Computed values

1. polar orthorhombic Hf₀.₅Zr₀.₅O₂(111) thin film (space group Pca2_1) with iridium (111) top and bottom electrodes shorted together, 6 cation planes thick, ordered alloy, fcc Ir strained to fit the film, abrupt single-domain model, polarization counted from cubic fluorite, with 1/2 F added for each outermost cation at its top interface, polarized away from the top interface, at the interface that the polarization points away from: r2SCAN+rVV10 (remark: not checked against measurements) surface density of contacts between the film's Hf and the electrode's Ir 4.4 per nm², minimum distance between Hf in the film and Ir in the electrode 3.53 Å, average Hf(film)–Ir(electrode) contact distance 3.59 Å, surface density of contacts between the film's Zr and the electrode's Ir 4.4 per nm², minimum distance between Zr in the film and Ir in the electrode 3.67 Å, average Zr(film)–Ir(electrode) contact distance 3.72 Å
2. the reaction CHCHC* → CHC* + CH* on Al-terminated Ni2Al3(10-11): rev-vdW-DF2 (remark: not checked against measurements) reaction energy at infinite separation of the adsorbed species -0.34 eV
3. a-Ga₂O₃, Ga atom (bonded to 6 O; 3.94 Å from the defect) at interstitial H (charge -1; as H on metal; nearest metals Ga at 1.7 Å, Ga at 1.8 Å, Ga at 2.6 Å, Ga at 2.9 Å and Ga at 3.2 Å): r²SCAN (remark: such values missed their lab check; a learned potential made the glass; usually not the lowest form at this charge) ⁷¹Ga QCC (C_Q) -20.9 MHz, ηQ 0.81
4. EtSH adsorbed on bare amorphous Al2O3, coverage 0.90 per nm², reacted: split into C2H5S (on Al) and H (on O), 1 S-H bond opened: r2SCAN+rVV10 (remark: not checked against measurements; one small patch, and a learned potential made the glass; other products may be lower) reactive adsorption energy E_ads vs. gas-phase adsorbate (more negative = stronger binding) -1.80 eV